According to LDA on r2SCAN+rVV10 geometries, a free-standing (-111) slab of monoclinic (P21/c) ZrO2 with 6 cation layers (2 H2O per face per 44 Å² cell, with 1 Sr substituting Zr and 1 O vacancy in the same cell, dopants in cation layer 2) (remark: the same calculation in r2SCAN+rVV10 missed its lab check) has a segregation energy from the film's middle (negative if favorable) of -0.334 eV per Sr. At the ωB97M-V/SMD//B3LYP-D4 level, the aqueous oxidation of the Si-Si bond of SiH2(OH)-SiH3 (a cluster model of silicon) by ClO⁻ (3 further explicit waters, etchant at 1 mol/L, one-step oxidation) (remark: this method missed its lab check; only the oxidant's O transfer was searched, and its Cl transfer may be much faster) shows a gas-phase electronic part of the Gibbs energy barrier at 25 °C of -83.9 kJ/mol, a continuum solvation part of the Gibbs energy barrier at 25 °C of 52.2 kJ/mol, a zero-point part of the Gibbs energy barrier at 25 °C of 13.0 kJ/mol, a thermal enthalpy part of the Gibbs energy barrier at 25 °C of -2.9 kJ/mol and an entropic (-TΔS) part of the Gibbs energy barrier at 25 °C of 58.6 kJ/mol. At the r2SCAN molecular dynamics level, one impact of a neutral 75 eV Ar atom on Si(100)-(2×1), with one F on each dimer atom (incident along the normal, aimed at a point 0.1 Å from the middle of the widest gap between the top atoms, on a line that passes 1.89 Å from Si 1.2 Å below the top and 0.15 Å from Si 2.5 Å below the top, slab at 0 K, depths below the host's highest atom, negative above it) (remark: one trajectory, not a mean) shows a kinetic energy of the slab (at 0.7 fs) of 0.00 eV, a kinetic energy of the slab (at 4.1 fs) of 0.00 eV, a kinetic energy of the slab (at 7.5 fs) of 0.00 eV, a kinetic energy of the slab (at 10.9 fs) of 0.00 eV, a kinetic energy of the slab (at 14.4 fs) of 0.01 eV and a kinetic energy of the slab (at 17.8 fs) of 0.02 eV. According to PBEsol + non-self-consistent spin-orbit coupling on rescaled r2SCAN geometries, an unsupported 1.49-nm-thick nanosheet with (11-20) faces, made of IrAl3 (P63/mmc, hexagonal) (7-layer slab at 300 K, current in the [1-100] direction) (remark: not checked against measurements) has a ballistic conductance per width (Fermi level shifted by -0.2 eV) of 5.02 G₀/nm, a ballistic conductance per width (Fermi level shifted by -0.1 eV) of 5.63 G₀/nm, a ballistic conductance per width (Fermi level shifted by +0.1 eV) of 5.71 G₀/nm and a ballistic conductance per width (Fermi level shifted by +0.2 eV) of 5.35 G₀/nm. At the r2SCAN+rVV10//rev-vdW-DF2 level, the step (CH3)3CNH2* → CH3C(CH2)(CH3)NH2* + H* on hfac-precovered Ru(0001) (1.3 hfac/nm²) (1.59 nm² cell, hfac: hexafluoroacetylacetonate) (remark: the same calculation in rev-vdW-DF2 missed its lab check on clean surfaces' barriers; any barrier to entering the layer is left out) shows an energy of the transition state relative to the gas-phase reactant of -1.78 eV. At the DD-r2SCAN level, a pair made of the oxygen vacancy and fluorine at the oxygen position (V_O–F_O) in quartz (SiO2) (P3221, trigonal) (N↑ − N↓ equivalent to 0 μB at q = +1 and 1 μB at q = 0) shows a mass-weighted displacement ΔQ between the charge states (+1/0) of 4.84 amu^½ Å and a largest displacement of an atom between the charge states (+1/0) of 0.74 Å. At the r2SCAN+rVV10 level, an unsupported (111) nanosheet comprising 6 cationic layers of orthorhombic Pca21-Hf0.5Zr0.5O2 (c polar axis, Hf and Zr ordered in alternate planes, 1×2 lateral cell, 2 pairs of OH⁻ (positive face) and H⁺ (negative face), 2 La at Hf sites plus 1 O vacancy per 91 Å² cell, dopants in the surface cation layer of the positive face) (remark: not checked against measurements; includes a lasting rearrangement of the host) shows a solution energy (taking up hexagonal La2O3 and giving off monoclinic HfO2) of -1.529 eV per La. At the ωB97M-V/SMD//B3LYP-D4 level, the aqueous cleavage of the Si-H bond of SiF3-H by F⁻ with NH4⁺ (microsolvated by 3 additional H2O, c(preassociated etchant) = 1 mol/L, associative path) (remark: this method missed its lab check; no saddle was found, so a constrained structure stands in for it) shows an electronic energy of the first transition state relative to the separated reactants (Si-F forms) of -21.0 kJ/mol. At the r²SCAN level, the V_N–Ar complex in AlTiN2 (I41/amd, tetragonal) (Ar next to 3 Al, 3 Ti and 10 N) (remark: rough, from a coarse k-mesh) shows a relaxation volume of 14.3 Å³. According to r²SCAN, a pair made of the silicon vacancy and boron at the carbon position (V_Si–B_C) in 4H-SiC (P63mc, hexagonal) (hh configuration (C at an h site, Si at an h site), magnetic moment 0 μB in charge state +1 and 1 μB in charge state 0) (remark: one charge is never the lowest (negative U); the same atoms are lower as another defect; the spin is unsure; it has rearranged away from the named sites; such energies were too low in their lab check) has a vertical emission energy if radiative (electron capture at charge +1) of 0.27 eV, a vertical photoionization energy (electron release from charge 0) of 1.32 eV, a vertical emission energy if radiative (hole capture at charge 0) of 1.29 eV and a vertical photoionization energy (hole release from charge +1) of 2.34 eV. At the PBEsol on HSE06 geometries level, a pair made of strontium at the hafnium position and scandium at the hafnium position (Sr_Hf–Sc_Hf) in ordered Hf0.5Zr0.5O2 (Pc, monoclinic) (polar orthorhombic phase, alternating Hf/Zr (001) layers, charge state 0, S = 1/2, approximately C1 symmetry) (remark: a lower, rearranged state exists) shows a net spin on all the Hf atoms of -0.01 electrons, a net spin on all the O atoms of 0.99 electrons, a net spin on all the Sc atoms of 0.00 electrons, a net spin on all the Sr atoms of 0.02 electrons and a net spin on all the Zr atoms of 0.00 electrons. According to rev-vdW-DF2, a chemisorbed H atom on cyclopentadienyl-modified Ir(211) (1.6 ligands/nm²) (cell cross-section 1.82 nm^2) has a net Bader charge on the adsorbate of -0.17 e, a work function change on adsorption of 0.02 eV and a highest harmonic wavenumber of the adsorbate of 1381 cm-1. At the PBEsol (partly with r2SCAN force constants) + T-matrix and Boltzmann transport level, Ir on C's site in C (Fd-3m) (charge -1, no free-carrier scattering, 1e20 defects/cm³) (remark: the same calculation in r2SCAN missed its lab check on dopants that give free carriers; from a small supercell, whose images affect the defect strongly; the force constants are rough) shows a mean phonon-defect scattering rate from the mass change alone (4 THz) of 35 ns⁻¹, a mean phonon-defect scattering rate from the mass change alone (6 THz) of 1500 ns⁻¹, a mean phonon-defect scattering rate from the mass change alone (8 THz) of 190 ns⁻¹, a mean phonon-defect scattering rate from the mass change alone (12 THz) of 70 ns⁻¹, a mean phonon-defect scattering rate from the mass change alone (16 THz) of 54 ns⁻¹ and a mean phonon-defect scattering rate from the mass change alone (24 THz) of 80 ns⁻¹. At the HISS level, sodium at the aluminum position (Na_Al) in α-Al2O3 (R-3c, rhombohedral) (N↑ − N↓ equivalent to 1 μB at q = -1 and 0 μB at q = -2) (remark: the carrier changes its orbital on the way; such barriers missed their lab check, and real ones can be far lower) shows a Marcus capture barrier (hole capture at charge -2) of 0.03 eV. According to r2SCAN with half a core hole, an O atom (of a hydroxyl; neighbours Ga at 1.95 Å (which has 5 O), In at 2.12 Å (6 O); H at 0.982 Å; 0.98 Å from the defect) at interstitial H (charge +1; as a hydroxyl; nearest metals Ga at 2.3 Å, Ga at 2.6 Å, In at 2.8 Å, Zn at 2.9 Å and In at 3.0 Å) in amorphous InGaZnO4 (cooled at 3 K/ps) (1 eV broadening, energy scale calibrated to ZnO's measured peak) (remark: such values missed their lab check; a learned potential made the glass; includes a lasting rearrangement of the glass) has an onset of the O K-edge absorption (where the cross-section reaches 0.25 Mb) of 533.32 eV, a centroid of the O K-edge absorption (over 528 to 548 eV) of 540.41 eV, a peak energy of the O K-edge absorption (1st of 3 peaks) of 535.1 eV, a peak energy of the O K-edge absorption (2nd of 3 peaks) of 539.1 eV and a peak energy of the O K-edge absorption (3rd of 3 peaks) of 540.8 eV. At the HISS level, Ga on the As sublattice near the interface of an In0.5Ga0.5As film pseudomorphic to InP(001) (3.8 Å into In0.5Ga0.5As from interface no. 1, site having 2 Ga and 2 In atoms as bonding partners) (remark: one site in one model; shallow levels aren't counted) shows a stable charge with the Fermi level at the VBM of In0.5Ga0.5As of 1 e and a stable charge with the Fermi level at the CBM of In0.5Ga0.5As of -1 e. According to DD-PBE0 on HSE06 geometries, manganese at the silicon position (Mn_Si) in zincblende Si0.5Ge0.5 (an ordered alloy, charge -1, spin 2, about Cs symmetry, nucleus: Ge with 3 Si at 2.37 to 2.39 Å and 1 Mn at 2.52 Å, 2.52 Å from the atom with the most spin) (remark: may be spin-contaminated) has a net spin on the atom (in its Voronoi cell) of -0.138 electrons. At the r²SCAN level, an In atom (bonded to 5 O; to 6 O without the defect; 2.52 Å from the defect) at an O vacancy (charge 0; the missing O was bonded to 3 In; nearest metals In at 1.7 Å, In at 2.1 Å, In at 2.5 Å, In at 3.1 Å and In at 3.1 Å) in a-InGaZnO (In:Ga:Zn = 4:1:1) (remark: not checked against measurements; a learned potential made the glass; it may ionize in a larger cell; with the core hole its sign may differ) shows an initial-state In 1s binding-energy shift (relative to its element's mean in the defect-free film) of -0.12 eV and an initial-state In 1s binding-energy shift (relative to the same atom without the defect) of 0.47 eV. At the HSE06 on r2SCAN geometries level, an O atom (bonded to 1 Ga and 3 Zn; 2.99 Å from the defect) at an O vacancy (charge 0; the missing O was bonded to 1 Ga and 2 Zn; nearest metals Ga at 1.5 Å, Zn at 1.5 Å, Zn at 1.8 Å, Ga at 3.1 Å and Zn at 3.2 Å) in amorphous gallium-zinc oxide (1:5 Ga:Zn) (remark: such values missed their lab check; a learned potential made the glass) shows a quadrupole coupling C_Q of ¹⁷O of -1.53 MHz. At the B3LYP-D4/C-PCM level, TS1 (aqueous Zr–O cleavage by HF2⁻, Zr(OH)3-OZr(OH)3 cluster model of ZrO2) (2 further explicit waters, etchant at 1 mol/L, a path on which the metal first binds the new group; at this point: Zr-F forms) shows a Zr-O distance (bond to the leaving group) of 1.957 Å, a magnitude of the imaginary frequency of 100 cm-1, a Zr-F distance (forming bond) of 3.132 Å and an angle between the forming bond and the bond to the leaving group of 78 degrees. At the rev-vdW-DF2 level, Mo(C6H6)2 adsorbed on Si-terminated tetragonal MoSi2(112) precovered with 6.1 Cl per nm² (1.65 nm² cell) (remark: the surface itself rearranges; includes a transfer of charge that depends on the cell, and is probably overstated; the search may have missed a lower arrangement of the layer; may include a further rebuilding of the surface) shows a net Bader charge on the adsorbate of 0.63 e, a work function change on adsorption of -1.78 eV and a highest harmonic wavenumber of the adsorbate of 3116 cm-1. At the B3LYP-D4/C-PCM with 12 explicit outer waters level, [MoO2(C4H4O5)(OH)(H2O)]- in aqueous media (octahedral, singlet, ligand bound by 1 alcohol O and 1 carboxyl O, protonated at carboxyl O; ligand, in any protonation state: L-malate) shows a mean bond length from Mo to the ligand's alcohol O of 1.962 Å, a mean bond length from Mo to the ligand's carboxyl O of 2.164 Å, a mean bond length from Mo to oxo of 1.722 Å, a mean bond length from Mo to hydroxide of 1.923 Å, a mean bond length from Mo to water of 2.413 Å and a number of hydrogen bonds donated to the outer waters of 3. According to r²SCAN, a Ga atom (neighbours O at 1.81, 1.88 and 1.97 Å; H at 1.56 Å; nearest metal Ga at 2.77 Å; 1.56 Å from the defect) at an O vacancy holding one H (charge -1; as H on metal; the missing O was bonded to 1 In and 2 Ga; nearest metals Ga at 2.0 Å, Ga at 2.2 Å, In at 2.3 Å, In at 2.8 Å and In at 3.5 Å) in amorphous In-Ga oxide (In:Ga = 1:1) (remark: such values missed their lab check; a learned potential made the glass; metals trap two of the electrons, and in HSE06 such forms are almost never as stable as charge +1; includes a lasting rearrangement of the glass) has a quadrupole coupling C_Q of ⁷¹Ga of 33.8 MHz and a field-gradient asymmetry η of 0.61. At the HSE06 on r2SCAN geometries level, a Zn atom (bonded to 4 O at 1.90 to 2.06 Å) in a-InGaZnO (In:Ga:Zn = 1:4:1) (quenched, defect-free, sample ID 4) (remark: such values missed their lab check; a learned potential made the glass) shows a quadrupole coupling C_Q of ⁶⁷Zn of 22.1 MHz.